VWS2Te2 [No. 156]
functional: r²SCAN+rVV10
electronic density of states at the Fermi level N(EF): 0.123 states/eV per atom
spin polarisation in the vicinity of the Fermi level: 87.18 %
max. atomic spin moment ms: 1.139 μ_B

Sr2BaO3 [No. 164], P3m1 site ordering, fraction of unlike pairs = 17%
functional: SevenNet-l3i5 (machine-learned potential)
formation energy: -2.6 eV per atom

CuPt-type GaInP2, -2% biaxial strain parallel to (0001)
functional: GLLB-SC
computed band gap: 1.4 eV
experimental value: unstrained GaInP2 (CuPt-ordered, R3m): band gap = 1.8 eV (298 K, approximate, spontaneously ordered sample)

Pb2NaSe6I [No. 225]
functional: SevenNet-0 (machine-learned potential)
minimum optical phonon frequency ω_min at the Γ point (imaginary modes negative): -95.38 cm⁻¹

Ni5Hf [No. 216]
functional: PBEsol
volume per atom: 12 A^3/atom

RuNi [No. 123]
functional: PBE
ρ: 10.70 g/cc
nearest-neighbor distance averaged over all atoms: 2.597 Å
length of lattice vector a: 2.597 Å
cell parameter along the c axis: 3.675 Å
average distance from the Ru site to its 12 nearest neighbors: 2.598 Å

rhombohedral BiFeO3 [R3c], +1.5% biaxial strain in the (0001) plane, other dimensions held
functional: PBE
max. atomic spin moment ms: 3.722 μ_B
strain energy: 4.750 meV/atom
average in-plane normal stress (+ tensile, − compressive): 4.209 GPa
experimental value: unstrained BiFeO3 (R3c): ordered moment = 3.8 μB (for Fe, approximate)

Ni9PtFeMn [No. 99], [110], [001] shear strain component = +3.6%
functional: PBE
mean density of states in a window of roughly ±0.4 eV centred on EF: 1.134 states/eV per atom
spin polarisation in the vicinity of the Fermi level: -41.22 %
max. atomic spin moment ms: 3.369 μ_B
strain energy: 5.838 meV/atom
τ_shear: 4.478 GPa

SnPbSSe [No. 160]
functional: PBEsol
computed band gap: 0.7 eV

CdCl2 [R-3m], +1.5% shear strain between [0001] and [1-100]
functional: PBE+D3(BJ)
remark: without LO-TO splitting
highest phonon wavenumber at q = 0 (without LO–TO splitting): 224 cm⁻¹

MnTiSr2Te6 [No. 164]
functional: PBEsol
volume per atom: 29 A^3/atom

Cd2ZnCl6 [C2/m], +1.6% biaxial strain in the (010) plane
functional: PBE+D3(BJ)
electron effective mass: 0.39 m₀

211 MAX phase AlNb2C, under 6 GPa pressure
functional: PBE
volume per atom: 14 A^3/atom

SnMoS4 [P-6m2], +2% biaxial strain in the (0001) plane
functional: PET-OMat-S+D3(BJ) (machine-learned potential)
strain energy: 10.50 meV/atom
average in-plane normal stress (+ tensile, − compressive): 4.221 GPa

HgCd2MgTe4 [No. 8], +1.2% uniaxial deformation along [001]
functional: PBEsol
length of lattice vector a: 15.13 Å
b lattice parameter: 4.563 Å
cell parameter along the c axis: 8.000 Å
ρ: 5.861 g/cc
nearest-neighbor distance averaged over all atoms: 2.798 Å
minimum first-shell distance around Te: 2.786 Å

14H-silicon carbide
functional: HSE06@PBE
computed band gap: 2.7 eV
experimental value: SiC (4H, P63mc): band gap = 3.2 eV (indirect)

MnP-type palladium monosilicide, +1.5% biaxial strain parallel to (001)
functional: RPBE
mean density of states in a window of roughly ±0.2 eV centred on EF: 0.291 states/eV per atom

MoNbS3Se [No. 156]
functional: PBE+D3(BJ)
formation energy: -1.0 eV per atom

Pt2CoSi6 [No. 71], cell parameters taken from CoNi2Si6
functional: PBE
nearest-neighbor distance averaged over all atoms: 2.261 Å
average distance from the Pt site to its 8 nearest neighbors: 2.395 Å

Cd6SSe2Te3 [P3m1]
functional: LAK
formation energy: -0.7 eV per atom

Co3LaSi [No. 129]
functional: PBE
max. atomic spin moment ms: 1.200 μ_B

Ta6Ti [No. 148]
functional: EAM (force field)
c44: 54.41 GPa

Co9Fe [No. 187], under 6 GPa pressure
functional: PBE
mean density of states in a window of roughly ±0.2 eV centred on EF: 0.938 states/eV per atom
spin polarisation in the vicinity of the Fermi level: -58.44 %
max. atomic spin moment ms: 2.304 μ_B

TaNb2TiSi4 [No. 25], uniaxial strain ∥ [100]: +2%, transverse dimensions constant
functional: PBEsol
nearest-neighbor distance averaged over all atoms: 2.616 Å
minimum first-shell distance around Si: 2.591 Å
longest Si–neighbour distance in the first coordination sphere: 2.973 Å

V6AlP [Pm-3]
functional: PBEsol
remark: doubtful: it includes the strain energy of another functional's geometry
formation energy: -0.4 eV per atom

Ti2SrCaO6 [No. 25]
functional: PBE
length of lattice vector a: 3.878 Å
b lattice parameter: 7.755 Å
cell parameter along the c axis: 4.078 Å
ρ: 4.324 g/cc
nearest-neighbor distance averaged over all atoms: 2.013 Å
minimum first-shell distance around O: 1.807 Å

Ti3C2Cr [No. 194]
functional: PBEsol
magnetic moment: 0.3 μ_B/atom

TiRuSi4 [No. 166]
functional: PET-OMat-S (machine-learned potential)
c44: 110.8 GPa

KCsGe2Cl6 [No. 123]
functional: PBEsol
computed min. direct gap: 0.528 eV

SnZnAu2Se4 [No. 121]
functional: LDA
remark: doubtful: it includes the strain energy of another functional's geometry
energy per atom referenced to the I-4 atomic arrangement: 16.53 meV/atom

Mn3ZnTe4 [No. 164]
functional: PBEsol
computed band gap: 0.0 eV

L12 PtFe3
functional: PBE
mean density of states in a window of roughly ±0.2 eV centred on EF: 1.122 states/eV per atom
average Fermi velocity: 3.091 10⁵ m/s
spin polarisation in the vicinity of the Fermi level: -60.82 %
Voigt–Reuss–Hill shear modulus: 29.55 GPa
E_Hill: 83.90 GPa
c11: 185.5 GPa